compound, system, functional, remark, result
the reaction Ir(CH2CHCHCH2)(Cp)* → Ir(cyclo[CCHCHCHCH])(CH2CHCHCH2)* + H* on Ir(211) precovered with 7.7 NH per nm², 1.82 nm² cell, harmonic transition-state theory on optB88-vdW//rev-vdW-DF2, "the same calculation in rev-vdW-DF2 missed its lab check on clean surfaces' barriers; may be too fast, as any rise to the separated fragments isn't counted", log10(kf/s⁻¹) at 200 °C 0.8; log10(kf/s⁻¹) at 300 °C 2.9; log10(kf/s⁻¹) at 400 °C 4.4
SiCl2F* dissociation to SiClF* and Cl* on Mo/Si-terminated t-MoSi2(110), -, harmonic transition-state theory on r2SCAN+rVV10//rev-vdW-DF2, the same calculation in rev-vdW-DF2 missed its lab check on barriers, log10(kf/s⁻¹) at 200 °C 12.9; log10(kf/s⁻¹) at 300 °C 13.0; log10(kf/s⁻¹) at 400 °C 13.0; log10 of the backward rate constant in site⁻¹ s⁻¹ at 300 °C and unit coverages 10.6
reaction MoHCp(CO)3* → MoH(cyclo[CCHCHCHCH])(CO)3* + H* on Mo(110) precovered with 11.4 H per nm², slab cell with a surface area of 1.75 nm², harmonic transition-state theory on rev-vdW-DF2, "this method missed its lab check on clean surfaces' barriers; it may split as it lands; the barrier may be far too high, as the path may not begin at the reactant's lowest pose; may be too fast, as any rise to the separated fragments isn't counted", log10(kf/s⁻¹) at 200 °C -6.3; log10(kf/s⁻¹) at 300 °C -2.9; log10(kf/s⁻¹) at 400 °C -0.5
the reaction CoCp(CO)2* + H* → Co(CO)2* + CpH* on Si-terminated CoSi2(111) precovered with 8.1 H per nm², 1.49 nm² cell, harmonic transition-state theory on rev-vdW-DF2, "this method missed its lab check on clean surfaces' barriers; the layer has a lower arrangement that the search missed; the saddle has no imaginary mode on a rigid slab; a lower path, on which other bonds change too, may exist; the barrier may be too low, as DFT didn't follow the whole path; a lower path may have been missed; DFT didn't follow the whole path; may be too fast, as any rise to the separated fragments isn't counted", "log10 k_fwd (s⁻¹ per site, unit coverages) at 200 °C -11.8; log10 k_fwd (s⁻¹ per site, unit coverages) at 300 °C -7.5; log10 k_fwd (s⁻¹ per site, unit coverages) at 400 °C -4.6"
surface reaction CCO_ads → CO_ads + C_ads over Rh(100), -, harmonic transition-state theory on RPBE//rev-vdW-DF2, -, log10(kf/s⁻¹) at 200 °C 8.0; log10(kf/s⁻¹) at 300 °C 8.8; log10(kf/s⁻¹) at 400 °C 9.4; log10 of the backward rate constant in site⁻¹ s⁻¹ at 300 °C and unit coverages -0.1
reaction AlCpI* → Al(Cp)* + I* on Al-terminated D023-ZrAl3(110), -, harmonic transition-state theory on r2SCAN+rVV10//rev-vdW-DF2, the same calculation in rev-vdW-DF2 missed its lab check on barriers, log10(kf/s⁻¹) at 200 °C 12.2; log10(kf/s⁻¹) at 300 °C 12.3; log10(kf/s⁻¹) at 400 °C 12.3; log10 of the backward rate constant in site⁻¹ s⁻¹ at 300 °C and unit coverages 10.3
SiH2CH3* → SiHCH3* + H* on Si-terminated ZrSi2(021) (c < a < b), -, harmonic transition-state theory on r2SCAN+rVV10//rev-vdW-DF2, the same calculation in rev-vdW-DF2 missed its lab check on barriers, log10(kf/s⁻¹) at 200 °C 8.8; log10(kf/s⁻¹) at 300 °C 9.5; log10(kf/s⁻¹) at 400 °C 10.1; log10 of the backward rate constant in site⁻¹ s⁻¹ at 300 °C and unit coverages 5.9
"elementary step SiH4* → SiH3* + H* on the Cl-precovered (6.3 per nm²) Si-terminated PtSi(011) surface, axes b < a < c", slab cell with a surface area of 1.58 nm², harmonic transition-state theory on r2SCAN+rVV10//rev-vdW-DF2, the same calculation in rev-vdW-DF2 missed its lab check on clean surfaces' barriers; the surface itself rearranges, "log10(kf/s⁻¹) at 200 °C 6.5; log10(kf/s⁻¹) at 300 °C 7.2; log10(kf/s⁻¹) at 400 °C 7.6; log10 of the backward rate constant in site⁻¹ s⁻¹ at 300 °C and unit coverages 7.5; log10 of the probability of reaction per impinging gas molecule at 300 °C, provided the layer does not block it -5.5"
Ti(CH3CH(CH3)O)4* → Ti(CH3CH(CH3)O)3* + CH3CH(CH3)O* step on a Ti5Si3(0001) slab with Si/Ti termination, -, harmonic transition-state theory on optB88-vdW//rev-vdW-DF2, the same calculation in rev-vdW-DF2 missed its lab check on barriers; the program warned about an electronic state, "log10(kf/s⁻¹) at 200 °C 9.3; log10(kf/s⁻¹) at 300 °C 9.9; log10(kf/s⁻¹) at 400 °C 10.4; log10 of the backward rate constant in site⁻¹ s⁻¹ at 300 °C and unit coverages -4.7; log10 γ at 300 °C, γ = reaction probability per gas-surface collision 0.0"
the reaction WO(OH)Cl2* + H* → WOCl2* + H2O* on W(110), -, harmonic transition-state theory on r2SCAN+rVV10//rev-vdW-DF2, "the same calculation in rev-vdW-DF2 missed its lab check on barriers; the path's real top is probably higher; only an estimate, as no saddle converged; further bonds break past the saddle", "log10 k_fwd (s⁻¹ per site, unit coverages) at 200 °C -2.2; log10 k_fwd (s⁻¹ per site, unit coverages) at 300 °C 0.3; log10 k_fwd (s⁻¹ per site, unit coverages) at 400 °C 2.1; log10 of the backward rate constant in site⁻¹ s⁻¹ at 300 °C and unit coverages 11.6"
elementary step CH3CH2I(ad) → CH2CH2I(ad) + H(ad) on acac-modified Ru(0001) (ligand density 2.5 nm⁻²), "1.59 nm² cell, acac: acetylacetonate", harmonic transition-state theory on RPBE//rev-vdW-DF2, "the barrier may be too high, as the path starts above the reactants' lowest state; the reactant is unbound in this method, so this means little", log10(kf/s⁻¹) at 200 °C 3.9; log10(kf/s⁻¹) at 300 °C 5.3; log10(kf/s⁻¹) at 400 °C 6.3
dissociation of adsorbed Hf(NH2)F into adsorbed Hf(NH)F and H on the Hf/N-terminated HfN(100) surface, -, harmonic transition-state theory on RPBE//rev-vdW-DF2, "the barrier may be too low, as DFT didn't follow the whole path", log10(kf/s⁻¹) at 200 °C 4.9; log10(kf/s⁻¹) at 300 °C 6.3; log10(kf/s⁻¹) at 400 °C 7.3; log10 of the backward rate constant in site⁻¹ s⁻¹ at 300 °C and unit coverages 1.3